## aqueous reaction of H₃PO₄ with B(OH)₂-OSi(OH)₃ (a model cluster for borosilicate glass) that breaks the B–O bond, 1 further explicit water, etchant at 1 mol/L, associative path
PBE0-D3(BJ)/SMD//B3LYP-D4 results
remark: this method missed its lab check; the change with temperature is unreliable
log10 of the pseudo-first-order Eyring rate constant per bond in s⁻¹ at 80 °C and 1 mol/L etchant: 4.7
log10 of the pseudo-first-order Eyring rate constant per bond in s⁻¹ at 160 °C and 1 mol/L etchant: 4.2

## acid hydrolysis of the Si-O bond in the SiH(CH₃)₂-OSiH₃ cluster model of a silylated oxide or low-k film by H₃O⁺ in aqueous solution, 3 further explicit waters, etchant at 1 mol/L, associative path
PBE0-D3(BJ)/SMD//B3LYP-D4 results
remark: this method missed its lab check; the change with temperature is unreliable; probably too high, as the hydronium must stay beside the bond
log10 of the pseudo-first-order Eyring rate constant per bond in s⁻¹ at 80 °C and 1 mol/L etchant: -1.5
log10 of the pseudo-first-order Eyring rate constant per bond in s⁻¹ at 160 °C and 1 mol/L etchant: -0.5

## the aqueous cleavage of the Si-N bond of Si(NH2)3-NH2 (a cluster model of silicon nitride) by acid hydrolysis with H3O⁺, 4 further explicit waters, etchant at 1 mol/L, associative path
PBE0-D3(BJ)/SMD//B3LYP-D4 results
remark: this method missed its lab check; the change with temperature is unreliable; ωB97M-V's Si-N barriers are far below those from measured etch rates
log10 of the pseudo-first-order Eyring rate constant per bond in s⁻¹ at 80 °C and 1 mol/L etchant: 7.3
log10 of the pseudo-first-order Eyring rate constant per bond in s⁻¹ at 160 °C and 1 mol/L etchant: 8.7

## cleavage of the Si–N bond of the silicon nitride cluster model Si(NH₂)₂(OH)-NHSiH₃ by HF in aqueous solution, 1 further explicit water, etchant at 1 mol/L, associative path
PBE0-D3(BJ)/SMD//B3LYP-D4 results
remark: this method missed its lab check; the change with temperature is unreliable; probably overstates the barrier, as another protonated group would leave first; ωB97M-V's Si-N barriers are far below those from measured etch rates
log10 of the pseudo-first-order Eyring rate constant per bond in s⁻¹ at 80 °C and 1 mol/L etchant: 2.5

## wet-etch step in which aqueous NH₂O⁻ breaks the Ge-Si bond of the SiGe cluster model GeH₂(OH)-SiH₃, 3 further explicit waters, etchant at 1 mol/L, associative path
ωB97M-V/C-PCM//B3LYP-D4 results
remark: this method missed its lab check; the change with temperature is unreliable; ωB97M-V's barriers for Ge and SiGe are far above those from measured etch rates
log10 of the pseudo-first-order Eyring rate constant per bond in s⁻¹ at 80 °C and 1 mol/L etchant: 0.8

## the aqueous cleavage of the Si-B bond of SiF3-BH3⁻ (a cluster model of boron-doped silicon) by water, 3 further explicit waters, in pure water, associative path
DLPNO-CCSD(T)/CBS//B3LYP-D4 plus ωB97M-V/SMD solvation results
remark: this method missed its lab check; the change with temperature is unreliable
base-10 logarithm of the per-bond Eyring rate (s⁻¹) in neat water at 80 °C: -10.3
base-10 logarithm of the per-bond Eyring rate (s⁻¹) in neat water at 160 °C: -7.6

## the aqueous cleavage of the Si-O bond of Si(OH)2-O in the ring Si(OH)2O(SiH2O)3 (a cluster model of SiO2) by HF, 3 further explicit waters, etchant at 1 mol/L, associative path
ωB97M-V/C-PCM//B3LYP-D4 results
remark: this method missed its lab check; the change with temperature is unreliable
log10 of the pseudo-first-order Eyring rate constant per bond in s⁻¹ at 80 °C and 1 mol/L etchant: 0.7

## the aqueous cleavage of the Si-N bond of SiF3-NHSiH3 (a cluster model of silicon nitride) by OH⁻, 2 further explicit waters, etchant at 1 mol/L, associative path
DLPNO-CCSD(T)/CBS//B3LYP-D4 plus ωB97M-V/SMD solvation results
remark: this method missed its lab check; the change with temperature is unreliable; ωB97M-V's Si-N barriers are far below those from measured etch rates
log10 of the pseudo-first-order Eyring rate constant per bond in s⁻¹ at 80 °C and 1 mol/L etchant: 3.3

## the aqueous cleavage of the Si-N bond of Si(NH2)(OH)2-NH2 (a cluster model of silicon nitride) by water (helped by NH3), 3 further explicit waters, etchant at 1 mol/L, associative path
DLPNO-CCSD(T)/CBS//B3LYP-D4 plus ωB97M-V/SMD solvation results
remark: this method missed its lab check; the change with temperature is unreliable; ωB97M-V's Si-N barriers are far below those from measured etch rates
log10 of the pseudo-first-order Eyring rate constant per bond in s⁻¹ at 80 °C and 1 mol/L etchant: 2.8

## the aqueous cleavage of the Si-N bond of SiF3-N(SiH3)2 (a cluster model of silicon nitride) by HF2⁻, 1 further explicit water, etchant at 1 mol/L, associative path
PBE0-D3(BJ)/SMD//B3LYP-D4 results
remark: this method missed its lab check; the change with temperature is unreliable; with so few waters the barrier may be far off; ωB97M-V's Si-N barriers are far below those from measured etch rates
log10 of the pseudo-first-order Eyring rate constant per bond in s⁻¹ at 80 °C and 1 mol/L etchant: 5.2

## aqueous oxidation of the Si-H bond of SiH₂(SiH₃)-H (a cluster model of silicon) by peracetic acid with HF, 3 further explicit waters, etchant at 1 mol/L, its parts already together, one-step oxidation
ωB97M-V/C-PCM//B3LYP-D4 results
remark: this method missed its lab check; the change with temperature is unreliable
base-10 logarithm of the per-bond Eyring rate in s⁻¹ at 80 °C and a pre-associated etchant concentration of 1 mol L⁻¹: -10.7

## cleavage of the Si–N bond of the silicon nitride cluster model SiF₃-NHSiH₃ by H₃PO₄ in aqueous solution, no further explicit waters, etchant at 1 mol/L, associative path
DLPNO-CCSD(T)/CBS//B3LYP-D4 plus ωB97M-V/SMD solvation results
remark: this method missed its lab check; the change with temperature is unreliable; ωB97M-V's Si-N barriers are far below those from measured etch rates
log10 of the pseudo-first-order Eyring rate constant per bond in s⁻¹ at 80 °C and 1 mol/L etchant: 5.7
log10 of the pseudo-first-order Eyring rate constant per bond in s⁻¹ at 160 °C and 1 mol/L etchant: 5.4

## H₃PO₄ attack on a Ti(OH)₃-OTi(OH)₃ cluster representing TiO₂ with Ti–O bond rupture in aqueous medium, 1 further explicit water, etchant at 1 mol/L, a path on which the metal first binds the new group
ωB97M-V/C-PCM//B3LYP-D4 results
remark: this method missed its lab check; the change with temperature is unreliable; rough, as its top isn't a saddle; B3LYP-D4 and ωB97M-V disagree, so the saddle may be misplaced; the metal has fewer neighbors than in many solids, so may react far more easily than its film; the metal may hold too few waters; ωB97M-V's barriers on metals are below measured ones; forms with a further bridge, which can be much lower, were left out
log10 of the pseudo-first-order Eyring rate constant per bond in s⁻¹ at 80 °C and 1 mol/L etchant: 4.3
log10 of the pseudo-first-order Eyring rate constant per bond in s⁻¹ at 160 °C and 1 mol/L etchant: 5.9

## the aqueous cleavage of the Ga-O bond of [Ga(OH)3-OSi(OH)3]⁻ (a cluster model of a silicate of Ga) by H2O2 (keeping its O-O bond), 3 further explicit waters, etchant at 1 mol/L, a path on which the metal first binds the new group
r²SCAN-D4/SMD//B3LYP-D4 results
remark: this method missed its lab check; the change with temperature is unreliable; the metal has fewer neighbors than in many solids, so may react far more easily than its film; the metal may hold too few waters; ωB97M-V's barriers on metals are below measured ones; forms with a further bridge, which can be much lower, were left out
log10 of the pseudo-first-order Eyring rate constant per bond in s⁻¹ at 80 °C and 1 mol/L etchant: 5.4